Q: What does one-shot HSE06 on r²SCAN+rVV10 orbitals and geometries give for a substrate-free ZrO2 film 4 cation layers thick, cut parallel to the (111) plane of the non-polar Pbcn crystal (indices based on a 5.0 × 5.6 × 5.2 Å unit cell, bare surfaces) (remark: this method missed its lab check; the Pbcn crystal isn't quite a minimum; it may have no barrier to the lower form; only metastable; the k-mesh can miss a band edge)?
A: The mean bulk-based ionization potential (IP) of the top and bottom surfaces is 8.27 eV.

Task: estimate the one-shot HSE06 on r²SCAN+rVV10 orbitals and geometries result for a substrate-free Hf0.5Zr0.5O2 film 5 cation layers thick, cut parallel to the (-111) plane of the monoclinic P21/c crystal (alternating Hf/Zr layers, coverage of 4 HF per 44 Å² surface cell on each side) (remark: this method missed its lab check; sensitive to the arrangement of H; the k-mesh can miss a band edge).
Answer: ionisation energy from the bulk band edge (face with the higher vacuum level) 7.52 eV and bulk-referenced ionization potential on the side with the lower vacuum level 7.41 eV

Task: estimate the r²SCAN+rVV10 result for an antipolar Pbca HfO2 (011) slab in vacuum (8 cation layers) (orientation given for a 10.0 × 5.2 × 5.0 Å bulk cell, each surface carrying 3 adsorbed H2O per 72 Å²) (remark: not checked against measurements; sensitive to the arrangement of H; the k-mesh can miss a band edge).
Answer: VBM depth below the mean vacuum level of the two faces 6.83 eV, average electron affinity (EA) of the top and bottom surfaces 2.02 eV and calculated E_g (counting any surface states) 4.80 eV